Calculated properties

At the HSE06+D3 level, RhPBr₂ (space group C2/m, No. 12) shows a magnetization M of 0.0 Bohr magnetons per atom.
According to r²SCAN, the (31-2) surface of Mn6AlSi (space group C2/m) has a γ_surf of 1.7 J m⁻².
According to r2SCAN+rVV10, K₂Sb₃S₆ (space group C2/m, No. 12) has an ω_p (E ∥ a) of 2.14 eV, a plasma frequency for light polarized along b of 2.17 eV, a c-axis plasma energy ħω_p of 0.76 eV and an intraband plasma frequency maximised over crystal directions of 2.17 eV.
Experimentally, MgS (Fm-3m) has a refractive index of 2.271 (at 589 nm, 298 K). According to r2SCAN with independent particles and HSE06's gap, at long wavelengths, rock salt MgS has an independent-particle birefringence Δn in the long-wavelength limit of 0.000 and a long-wavelength refractive index (IPA) of 2.25.
At the HSE06+D3 level, Li₂PdO₂ (space group Immm, No. 71) shows a theoretical band gap of 3.3 eV.
At the r2SCAN+U, with HSE06's ε∞ level, MgVO₃ (space group Cmcm, No. 63) shows a wavenumber of the highest vibrational mode at the Brillouin zone center with TO–LO splitting of 1084 cm-1 and a static birefringence Δn(0) of 0.442.
At the r²SCAN level, Cd₄OSe₃ (space group P-43m, No. 215) shows a magnetization M of 0.0 Bohr magnetons per atom.
At the r²SCAN level, Sr₄ZrN₄ (space group P-1, No. 2) shows a theoretical band gap of 1.3 eV.
At the Boltzmann equation in the hybrid HSE06 level, BeSiAsP (space group Cc, No. 9) (temperature: 300) shows a direction-averaged lattice thermal conductivity κ_lat at 300 K from the HSE06 phonon BTE of 84.31 W/(m K), a min. principal κ_L (300 K, BTE, HSE06) of 81.63 W/(m K), a lattice thermal conductivity anisotropy ratio κ_max/κ_min at 300 K (BTE, HSE06) of 1.08, a phonon ⟨Γ/ω⟩ at 300 K (HSE06, BTE) of 0.20 % and a coherence fraction κ_C/κ_L at 300 K (HSE06, BTE) of 0.00 %.
At the the bands' velocities (r2SCAN, with PBEsol's spin-orbit correction) level, PaSc₃Pd₁₂ (space group P4/mmm, No. 123) shows a Drude plasma frequency from r2SCAN, SOC-corrected where applicable of 3.04 eV.
At the r²SCAN level, the (001) Al₁₁Se₁₆ surface (space group P-4m2, No. 115) shows a work function Φ of 3.9 eV.
At the r²SCAN level, La₂Al₇ (space group P-3m1, No. 164) shows a plasma energy ħω_p (r2SCAN) of 3.87 eV, a 300 K resistivity of 8-nm-wide square nanowires calculated with the r²SCAN functional of 42.0 μΩ·cm, a r2SCAN electron-phonon resistivity at 77 K in the Ziman approximation of 3.80 μΩ·cm, a Drude momentum relaxation time at T = 300 K calculated with r²SCAN of 12.1 fs, a r2SCAN phonon-limited TCR at 300 K of 0.374 % per K and an electrical resistivity anisotropy ratio (max/min) of 2.01.
At the r²SCAN level, Y₄Co₃Ga₁₆ (space group P4/mmm, No. 123) shows an imaginary part of the interband dielectric function averaged over 800–2500 nm of 36.2, a spectrally averaged (700–1350 nm) volume-normalised absorption of a small nanosphere in water of 3.25 μm² per μm³ and a spectrally averaged (400–700 nm) volume-normalised absorption of a small nanosphere in water of 9.5 μm² per μm³.
At the r²SCAN level, Sc5Ti3N8 (space group R-3m) shows a formation energy per atom of -2.1 eV per atom.
According to Boltzmann equation in PET-MAD, on a structure that the potential relaxed and DFT didn't, Ca₂BN (space group C2/m, No. 12) (temperature: 300) (remark: without scattering by electrons; metallic, and in good metals electrons carry most of the heat; the lattice part leaves out scattering by electrons, so may be too high) has a MLIP-BTE ⟨κ_lat⟩ at 300 K of 6.24 W/(m K), a highest principal lattice thermal conductivity at 300 K from the Peierls–Boltzmann equation with a machine-learned force field of 8.70 W/(m K), a min. principal κ_L (300 K, BTE, MLIP) of 1.94 W/(m K), a max-to-min anisotropy ratio of the phonon thermal conductivity at 300 K from BTE calculations with a machine-learned force field of 4.47, an average isotopically pure lattice thermal conductivity at 300 K (BTE, machine-learning potential) of 6.34 W/(m K) and a lattice contribution to the a-axis thermal conductivity at 300 K (MLFF + BTE) of 2.00 W/(m K).
According to r²SCAN, the (11-20) Ag₃Au₂Sn surface (space group R32, No. 155) has a γ_surf of 0.7 J m⁻².
At the r²SCAN level, the (01-12) α-AgGaO₂ surface (space group R-3m, No. 166) shows a VBM depth below vacuum of 5.5 eV.
At the r2SCANh level, GaCl₂ (space group Pnna, No. 52) shows a high-frequency dielectric constant of 3.15, a lowest optical phonon frequency ω_opt(Γ) of 11 cm-1 and a wavenumber of the highest vibrational mode at the Brillouin zone center with TO–LO splitting of 399 cm-1.
At the r²SCAN level, YRuGa₃ (space group Pm-3m, No. 221) shows a principal plasma energy ratio ħω_p,mid/ħω_p,max of 1, an integrated solar absorptance A_sol of an optically flat surface of 47 %, a T_vis (daylight, 10 nm thick film) of 20 %, a plasmonic quality factor −ε_1/ε_2 at 300 nm of 0.03, a R(300 nm) of 48 % and a difference in %R between polarizations (λ = 300 nm) of 0 points.
At the r2SCAN+U level, Ag2CuFeO4 (space group P2/m) shows a largest atomic magnetic moment of 3.99 Bohr magnetons, a volume magnetization μ_0M of 0.00 T and a ferromagnetic stabilization energy relative to the lowest competing magnetic order of -13 meV per magnetic atom.
At the r2SCAN+U level, CuZnW₂O₈ (space group P-1, No. 2) shows a formation energy per atom of -1.9 eV per atom.
According to strained cells' stresses (r2SCAN), AgZn2InTe4 (space group I-42m) has a longitudinal modulus C_L as entered in AMSET of 71 GPa.
At the r²SCAN level, the (100) PbLu₂Se₄ surface (space group Pnma, No. 62) shows a γ_surf of 0.5 J m⁻².
At the r²SCAN level, Ba3Gd2O7 (space group I4/mmm) shows a shear modulus μ of 49 GPa and a Young's modulus E of 126 GPa.